DFT results

rev-vdW-DF2 predicts that the dissociation of adsorbed NH₃ into adsorbed NH₂ and H on NH-precovered Mo(110) (12.5 NH per nm²) (slab cell with a surface area of 1.12 nm²) has a transition-state N–H bond length for the bond being broken of 1.52 angstrom, a ν_imag of the transition state (magnitude, slab frozen) of 1193 cm⁻¹, a q_Bader(ads) at the TS of -0.52 e and a zero-point energy contribution to the forward activation barrier of -0.23 eV.
rev-vdW-DF2 + harmonic transition-state theory predicts that outward H diffusion at NiSi(111) (Ni/Si termination) (axes b < a < c, 1.3 H atoms/nm², from its most stable site 2.15 to 4.3 Å deep to that up to 2.15 Å deep, no tunneling) (remark: not checked against measurements) has a log₁₀ k (T = 200 °C, k in s⁻¹) of 10.6, a log₁₀ k (T = 300 °C, k in s⁻¹) of 11.0 and a log₁₀ k (T = 400 °C, k in s⁻¹) of 11.3.
DFT-HSE06 predicts that the Mg_Si defect in β-Si₃N₄ (space group P6₃/m) (charge -1, spin 1/2, about Cs symmetry, nucleus: N with 3 Si at 1.74 to 1.77 Å, 2.85 Å from the atom with the most spin, mean of 2 alike) has a nitrogen-14 hyperfine interaction tensor eigenvalue closest to zero of 1.06 MHz, a ¹⁴N A-tensor eigenvalue of intermediate magnitude of 1.07 MHz, a largest-magnitude principal component of the nitrogen-14 hyperfine interaction of 15.0 MHz and a core-polarization contribution to the ¹⁴N isotropic hyperfine coupling constant of -4.49 MHz.
LAK on r²SCAN geometries gives a Ga atom (bonded to 4 O; 3.55 Å from the defect) at an O vacancy (charge 0; the missing O was bonded to 2 In and 2 Zn; nearest metals In at 1.6 Å, In at 1.9 Å, Zn at 2.4 Å, Zn at 3.1 Å and Ga at 3.6 Å) in low-density a-InGaZnO₄ (ρ = 5.53 g/cm³) (remark: such values missed their lab check; a learned potential made the glass) a gallium-71 quadrupolar coupling C_Q of -17.7 MHz.
r²SCAN ΔSCF on r²SCAN+rVV10 geometries gives a Cl atom (in Cl3HfMgO; bonded to Hf; accepting an H bond from O; one of 2 alike) of the adsorbed product of the step Mg-O-H* + HfCl4 → Mg-O-HfCl3* + HCl (earlier: MgCp2 binds at O-H and loses Cp as CpH, then H2O replaces the grafted group's Cp with OH, releasing CpH) on (101) surface of α-cristobalite SiO₂ with a single-silanol density of 4.9 nm⁻² (θ = 0.61 nm⁻²) (remark: not checked against measurements; the product may have lower forms) a Cl 2p3/2 core-level shift (CLS) from the line of Cl bound to Hf in gas-phase HfCl₄ of -1.01 eV, an initial-state contribution to the Cl 2p3/2 core-level shift relative to Cl bonded to Hf in gas-phase HfCl₄ of -0.45 eV and a Cl 2p3/2 core-level shift minus its initial-state part, relative to Cl bonded to Hf in gas-phase HfCl₄ of -0.56 eV.
r²SCAN on r²SCAN+rVV10 geometries gives hexagonal 2H-MoSe₂ (P63/mmc) with Se sites 1.56% occupied by As (5.0×10²⁰ dopants/cm³) (bulk layered material, ordered neutral dopants, lattice constants fixed at pristine r2SCAN+rVV10 values, SOC neglected) (remark: not checked against measurements; the sampled k-points may miss some valleys) a depth of the Fermi level below the VBM (pristine host, same hole density, compensating jellium) of 0.239 eV.
ωB97X-D3(BJ) predicts that the reactant complex of the gas-phase protolysis WF6 + HN(CH3)2 → W(N(CH3)2)F5 + HF (singlet) has a relative entropy at 298 K and 1 bar (vs. separated reactants) of -175.3 J/(mol K) and a Hirshfeld charge of the first reactant fragment of -0.28 e.
transition-state theory with Eckart tunneling on PBE0-D3(BJ)//ωB97X-D3(BJ) predicts that the gas-phase reaction MoCl5 + Si(OH)2(OSiH3)2 → Mo(OSi(OH)(OSiH3)2)Cl4 + HCl (second reactant: a molecular model of a geminal silanol; surface modeled: silica) (remark: not checked against measurements) has a log₁₀[k∞(100 °C)/(cm³ molec⁻¹ s⁻¹)] of -16.1, a log₁₀[k∞(200 °C)/(cm³ molec⁻¹ s⁻¹)] of -16.3, a log₁₀[k∞(300 °C)/(cm³ molec⁻¹ s⁻¹)] of -16.4 and a log₁₀[k∞(400 °C)/(cm³ molec⁻¹ s⁻¹)] of -16.5.
r²SCAN+rVV10 gives the etch step SF6(g) → 3 F (each on 1 Si) + SF3 (near the surface, with no covalent bond to it), where the SF3 is held as a cation (SF6 breaking its S-F bond) on bare CoSi₂(111) with Si-Co-Si trilayer termination (1.10 nm² slab cell) (remark: not checked against measurements) an energy of adsorption before the reaction step (negative if bound) of -0.20 eV and an E(product) − E(separated reactants) of -4.45 eV.
transition-state theory on rev-vdW-DF2//r²SCAN+rVV10 gives the reaction O-H* + RuO4 → O-RuO3(OH)* on non-crystalline Ta₂O₅ with 4.7 surface OH groups per square nanometer (1.27 nm² supercell, gas pressure 10 Pa) (remark: this method missed its lab check on sticking probabilities; a lower path may exist; one patch of a glass that a learned potential made; the slab has a lower form) an Arrhenius activation energy referenced to the adsorbed state at 250 °C of 1.28 eV, a decadic logarithm of the rate coefficient in s⁻¹ for reaction out of the adsorbed state at 250 °C of -1.4, a lg(k_rev/s⁻¹), T = 250 °C of 10.2 and a lg(rf / s⁻¹) per site, reverse reaction excluded, T = 250 °C of -8.8.
r²SCAN+rVV10//rev-vdW-DF2 gives the reaction Ru(PhEt)(chd)(g) + 16 N2O(g) → Ru(s) + C6H6(g) + 8 CO2(g) + 6 H2(g) + 16 N2(g) (PhEt: ethylbenzene, chd: 1,3-cyclohexadiene) (remark: this method missed its lab check, putting depositions too far uphill) a reaction energy (electronic) of -37.16 eV, a reaction Gibbs energy at 200 °C with all gaseous species at partial pressures of 1 bar of -48.36 eV, a reaction Gibbs energy at 300 °C with all gaseous species at partial pressures of 1 bar of -50.31 eV and a reaction Gibbs energy at 400 °C with all gaseous species at partial pressures of 1 bar of -52.31 eV.
DFT-HSE06 gives interstitial H near the orthorhombic Hf₀.₅Zr₀.₅O₂(100)/amorphous SiO₂ interface (depth of 2.7 Å in amorphous SiO₂ from interface 2, 1 O neighbor(s) in charge state +1, 1 Si and 1 Zr neighbor(s) in charge state -1) (remark: one site in one model; one charge is only metastable; its depth differs with its charge; this method missed its lab check; includes rebonding) an offset ΔQ of the potential energy minima in the configuration coordinate diagram, +1/0 of 10.1 amu^½ Å.
a collision-limit estimate on CCSD(T)//PBE0-D3(BJ) predicts that the gas-phase reaction AsHMe2 → AsMe2 + H (remark: not checked against measurements) has a common logarithm of an upper bound on the high-pressure-limit rate constant in s⁻¹ at 200 °C of -16.9, a common logarithm of an upper bound on the high-pressure-limit rate constant in s⁻¹ at 300 °C of -11.1 and a common logarithm of an upper bound on the high-pressure-limit rate constant in s⁻¹ at 400 °C of -6.9.
DFT-r2SCAN gives Ir on Si's site in Si2ON2 (space group Cmc21) a r_min(Ir–N), charge state q = -2 of 1.98 angstrom, a displacement of Ir from the lattice site in charge state -2 of 0.61 angstrom, a r_min(Ir–N), charge state q = -3 of 2.02 angstrom, a displacement of Ir from the lattice site in charge state -3 of 0.68 angstrom, a r_min(Ir–N), charge state q = -4 of 2.08 angstrom and a displacement of Ir from the lattice site in charge state -4 of 0.74 angstrom.
RPBE//rev-vdW-DF2 predicts that the reaction CCHCHCHC* → CCHCCHC* + H* on Ni(111) has a forward activation barrier from the adsorbed reactant of 1.68 eV.
B2GP-PLYP-D3(BJ)//ωB97X-D3(BJ) predicts that the gas-phase dissociation SnMe(NMe2) → Sn(NMe2) + CH3 (remark: not checked against measurements) has a dissociation energy at 0 K of 2.39 eV.
LAK gives Be₅Pd (space group F-43m) (r²SCAN geometry) a resistivity–mean free path product, constant-λ approximation of 22.8 ×10⁻¹⁶ Ω m².
r²SCAN + T-matrix and Boltzmann transport predicts that the Ca_Si defect in zinc blende GeSi (ordered model, q = -2, Ca relaxed off-site, without phonon–carrier scattering, n_def = 1×10²⁰ cm⁻³) (remark: this method missed its lab check on dopants that give free carriers; the real, disordered material conducts heat much less well) has a drop in κ_lat at T = 300 K of 75 % and an increase in thermal resistivity at 300 K of 23 m K/kW.
HSE06 on r²SCAN geometries predicts that a Ga atom (bonded to 4 O; 2.35 Å from the defect) at interstitial H (charge -1; as a hydroxyl; nearest metals Ga at 2.4 Å, Ga at 2.5 Å, In at 2.7 Å, In at 2.7 Å and Ga at 2.7 Å) in a-InGaO (In:Ga = 1:1) (remark: such values missed their lab check; a learned potential made the glass; metals trap two of the electrons, and in HSE06 such forms are almost never as stable as charge +1; includes a lasting rearrangement of the glass) has a gallium-71 quadrupolar coupling C_Q of 26.9 MHz.
PBEsol on HSE06 geometries gives the model's 19 O atoms bonded to four Hf in the amorphous HfO2 in a stack of HfO2 on In-terminated InP(001) (remark: atoms' shifts narrowly missed their lab check; one small model of the interface) a site-averaged O 1s XPS binding energy shift from the mean peak position inside the amorphous HfO₂ (initial-state approximation) of 0.25 eV, a lowest initial-state O 1s BE shift with respect to the average line position inside the a-HfO₂ of -0.46 eV and a maximum O 1s binding-energy shift in the initial-state approximation, referenced to the mean in the amorphous HfO₂ interior of 0.68 eV.
DFT-HSE06 predicts that the N-for-O substitution in amorphous In-Zn oxide with 2 In to every 1 Zn (in place of an O atom that was bonded to two Zn (2.07, 2.10 Å) and two In (2.17, 2.32 Å)) (remark: a learned potential made the glass; not checked against measurements, and a related check on crystals missed; one site in one model) has a trap level Et − Ev (+1/-1) of 1.52 eV.
HSE06 on r²SCAN+rVV10 geometries predicts that a free-standing (110) film of 8 cation layers cut from monoclinic (P21/c) HfO2 (bare) (remark: not checked against measurements) has a surface formation energy (mean of both faces) of 1.5 J m⁻², an energy difference E − Em (m: bulk monoclinic P21/c phase) of 446.1 meV per cation and a magnitude of the vacuum potential step across the slab of 0.00 eV.
HSE06 on r²SCAN geometries predicts that the recoil ejection of F from the surface of Si(100)-(2×1), with one Cl on each dimer atom, then modified (Cl replaced by F: 6.8 per nm²) (kick along the outward normal to the F atom, which has 1 F-Si bond to the surface and is outermost, 1.18 nm² cell at 0 K) (remark: the same calculation in r2SCAN missed its lab check on differences between elements' cohesive energies) has a ΔE for removal of neutral F to infinity (all atoms frozen) of 5.61 eV.
rev-vdW-DF2 predicts that CH₃C/Al₃Ti(110) adlayer system with Al termination (slab cell with a surface area of 1.4 nm²) (remark: the surface itself rearranges; at best metastable in rev-vdW-DF2) has a φ (coverage 8.6 nm⁻²) of 3.63 eV.